compound; space group; case; functional; remark; defect formation energy [eV]
MgScAu₄Al₂; #166; neutral Au-on-Sc antisite (AuSc), 32-atom cell, from the pure elements; GGA-PBEsol; -; 2.17
Sr₂AuBi; #123; neutral Au self-interstitial (Auᵢ), 32-atom cell, from the pure elements; r²SCAN; -; -0.43
Zr₄BN₃; #221; neutral N vacancy (VN), 32-atom cell, from the pure elements; r2SCAN+SOC; doubtful; 3.79
HfTi₃Si₂C₆; #156; neutral Si-on-Ti antisite (SiTi) (site 3 of 3), 48-atom cell, from the pure elements; WC; doubtful: it includes the strain energy of another functional's geometry; 0.51
Mg₂CoZn₃; #166; neutral Co-on-Zn antisite (CoZn), 24-atom cell, from the pure elements; MACE-MPA-0 (machine-learned potential); -; 0.21
ZrTiCu₂Si₄; #99; neutral Cu-on-Zr antisite (CuZr), 32-atom cell, from the pure elements; DFT-LDA; doubtful: it includes the strain energy of another functional's geometry; 4.13
YInAl₂N₄; #82; neutral Y vacancy (VY), 40-atom cell, from the pure elements; DFT-LDA; doubtful: it includes the strain energy of another functional's geometry; 9.33
Mo₃Pd₁₃; #38; neutral Pd-on-Mo antisite (PdMo) (next to 1 Mo and 11 Pd), 32-atom cell, Mo-rich; GGA-PBEsol; -; 0.16
Ni₂AuIn₂; #156; neutral Ni vacancy (VNi) (next to 4 Au, 4 In and 3 Ni), 30-atom cell, from the pure elements; r2SCAN+rVV10; -; 0.50
Na₂ScSbTe₄; #10; neutral Te-on-Sb antisite (TeSb), 32-atom cell, from the pure elements; HSE; doubtful: it includes the strain energy of another functional's geometry; 1.58
Sr4TiCoO8; Cmmm; neutral Sr vacancy (site 2 of 2), 28-atom cell, from the pure elements; r²SCAN; -; 8.56
K₂BaMo₂O₈; #166; neutral O vacancy (VO) (2-fold site), 26-atom cell, from the pure elements; GGA-PBEsol; -; 5.02
V₂Al; #139; neutral vanadium vacancy (Vac_{V}), 27-atom cell, Al-rich; vdW-DF-cx; doubtful: it includes the strain energy of another functional's geometry; 2.10
NaBiF₆; #148; neutral F self-interstitial (Fᵢ), 32-atom cell, from the pure elements; GGA-PBEsol; doubtful: it relaxed to a cell whose proportions differ from the given one's by over 8%; 0.88
Na₂SnBr₄; #65; neutral Br vacancy (VBr) (5-fold site), 28-atom cell, from the pure elements; r2SCAN+rVV10; -; 3.59
La4CoSnBi; P21/m; neutral Sn vacancy, 28-atom cell, from the pure elements; GGA-PBEsol; doubtful: it relaxed to a cell whose proportions differ from the given one's by over 8%; 2.90
Ti₂WRu; #123; neutral W vacancy (VW), 32-atom cell, from the pure elements; r2SCAN+D3(BJ); -; 2.73
YNiGa; #62; neutral Y vacancy (VY), 24-atom cell, from the pure elements; MACE-MPA-0 (machine-learned potential); -; 3.05
Mg₃Zn₅Se₄Te₄; #6; neutral Te vacancy (VTe) (site 1 of 4), 32-atom cell, from the pure elements; PET-OMAD-S (machine-learned potential); -; 2.80
LaRhAl₁₁; #2; neutral Al vacancy (VAl) (next to 10 Al), 26-atom cell, from the pure elements; MS1; doubtful: it includes the strain energy of another functional's geometry; 0.05
HfZrGe₂As₂; #99; neutral Hf vacancy (VHf), 24-atom cell, from the pure elements; HSE; doubtful: it includes the strain energy of another functional's geometry; 5.57
Hf₂Zr₂NbS₁₀; #156; neutral Hf vacancy (VHf) (site 2 of 2), 45-atom cell, from the pure elements; MACE-MPA-0 (machine-learned potential); doubtful: it includes the strain energy of another functional's geometry; 6.46
Ni5Si2; Cccm; neutral Ni vacancy (12-fold site), 28-atom cell, Si-rich; MACE-MPA-0 (machine-learned potential); -; 0.47
YPt₉Ga₂; #123; neutral Pt vacancy (VPt) (site 4 of 4), 24-atom cell, from the pure elements; DFT-LDA; doubtful: it includes the strain energy of another functional's geometry; 1.57
Pb₃Sn₃Se₂Te₄; #8; neutral Pb-on-Te antisite (PbTe) (site 2 of 4), 36-atom cell, from the pure elements; PET-OMAD-S (machine-learned potential); -; 1.49
MgScNiCu; #216; neutral Cu vacancy (VCu), 32-atom cell, from the pure elements; r²SCAN; -; 0.67
Mg₄YPt₂; #136; neutral Mg-on-Y antisite (MgY), 28-atom cell, from the pure elements; r2SCAN+SOC; doubtful: it includes the strain energy of another functional's geometry; 1.39
V3Pd2; I4/mmm; neutral V vacancy (13-fold site), 25-atom cell, V-rich; r²SCAN; -; 2.37
WMoSi₄C₆; #156; neutral C vacancy (VC) (site 5 of 6), 48-atom cell, from the pure elements; GGA-PBEsol; -; 1.58
ZnIn₂TiO₆; #146; neutral O vacancy (VO) (3-fold site), 40-atom cell, from the pure elements; r2SCAN+D3(BJ)-ATM; -; 4.90
PdAg₂F₆; #162; neutral F vacancy (VF), 27-atom cell, from the pure elements; HSE; doubtful: it includes the strain energy of another functional's geometry; 2.23
MoNbAs₃; #12; neutral As vacancy (VAs) (next to 3 Mo and 1 Nb), 30-atom cell, from the pure elements; GGA-PBEsol; -; 2.99